Computed values

Formula  Symmetry  Case  Method  Remark  Result
B in-diffusion at the ferromagnetic Ni(111) surface  -  2.1 B atoms/nm², from its most stable site up to 2.15 Å deep to that 2.15 to 4.3 Å deep  rev-vdW-DF2  not checked against measurements  overall barrier (without zero-point energy) 1.75 eV; zero-point correction to the barrier -0.04 eV; rate prefactor (300 °C) 1e+13 s⁻¹
Ti(OiPr)4 adsorbed on bare TiN(111), ending in Ti  -  coverage 0.68 per nm², intact  r²SCAN+rVV10  may include a change of the slab's magnetic state; the slab's magnetism is unchecked; the slab's magnetism is probably much exaggerated; at best metastable, as a reacted form is lower in r2SCAN+rVV10  deformation energy of the surface 0.25 eV; deformation energy of the adsorbate 3.28 eV; interaction energy of the deformed adsorbate and surface -7.74 eV; nonlocal dispersion term of the adsorption energy -1.36 eV
diamond-cubic Ge  Fd-3m  vacancy of Ge next to interstitial F, at the measured lattice, charge -1, spin 1, about Cs symmetry, nucleus: Ge with 3 Ge at 2.45 to 2.50 Å and 1 F at 2.74 Å, with the most spin, mean of 2 alike  PBEsol on HSE06 geometries  the ground state is unsure; probably depends on the cell's size; not a gapped ground state in this method; the isotropic part lacks core polarization  isotropic ⁷³Ge hyperfine coupling a -82.7 MHz; axial ⁷³Ge hyperfine coupling b (A∥ = a + 2b) -4.78 MHz
non-polar orthorhombic (Pbcn) HfO2 with Ca on 3.12% of the cation sites and Ta on 6.25% of the cation sites  -  stress-free, one quasi-random Hf29Ta2CaO64 cell  LDA  not checked against measurements  energy relative to the polar Pca21 phase 119.3 meV per formula unit